compound & space group & theory & remark & ω$_{max}$(Γ) [cm^-1] \\
\hline
WIr$_2$Co & Ama2 & HSE06 & doubtful; without LO-TO splitting & 267 \\